DFT results

Measurements on the (10-10) surface of Ru (P63/mmc) find a work function of 4.6 eV (single crystal, (10-10) face, recommended from several methods). At the r²SCAN level, the (10-10) surface of hcp Ru (space group P63/mmc) shows a work function Φ of 4.77 eV.